Calculated properties

r2SCAN+rVV10 with HSE06 band edges run on P4/nmm BaHCl(001)/Pm3̄m Ca₃PN(100) interface finished: valence band offset of the film with respect to the substrate = -2.97 eV, conduction band offset of the film with respect to the substrate = -0.158 eV
r2SCAN+rVV10 with HSE06 band edges run on MoSeS/In2Se3-tet bilayer (remark: this method failed a lab check: barrier for holes) finished: valence band offset of the bottom layer with respect to the top layer = 0.796 eV